Calculated properties

DFT (PBEsol) predicts that thortveitite-type Y₂Si₂O₇ has a static permittivity of 9.1.
DFT (PBE) predicts that SnSi2C3 (space group Imm2) (remark: doubtful) has a static permittivity of 11.9.
DFT (PBEsol) predicts that Ca2Br3Cl (space group Pm) has a static permittivity of 7.5.
DFT (PBE) gives RbCsO₆Cl₂ (space group R3m, no. 160) a static permittivity of 5.9.
DFT (PBEsol) gives AlScN₂ (space group P4̄m2, no. 115) a static permittivity of 11.0.
DFT (PBE) gives Mg₆SeS₂Te₃ (space group P6̄2m, no. 189) (remark: doubtful) a static permittivity of 19.8.
DFT (PBEsol) gives Al2PAs (space group Pmn21) (remark: doubtful) a static permittivity of 11.1.
As measured, Bi2S3 (Pnma) has a static permittivity of 100 (single crystal). DFT (PBEsol) predicts that bismuthinite (Bi₂S₃) has a static permittivity of 67.2.
DFT (PBEsol) predicts that SnZrSrBaO₆ (space group F4̄3m, no. 216) has a static permittivity of 83.4.
DFT (PBE) gives antifluorite Li2S (space group Fm-3m) a static permittivity of 7.7.
DFT (PBEsol) gives ZrTiHf₂O₈ (space group P4̄2m, no. 111) a static permittivity of 31.1.
DFT (PBEsol) gives Pt₄KCsSe₆ (space group R3m, no. 160) (remark: doubtful) a static permittivity of 12.6.
DFT (PBEsol) gives SnHfMg₂O₆ (space group R3, no. 146) a static permittivity of 13.7.
DFT (PBEsol) predicts that Sn₂CdMgO₆ (space group R3, no. 146) has a static permittivity of 11.6.
DFT (PBEsol) gives ZnCaSrN₂ (space group Cmcm, no. 63) (remark: doubtful) a static permittivity of 19.9.
DFT (r2SCAN) predicts that MgZnF4 (space group I41md) has a static permittivity of 6.3.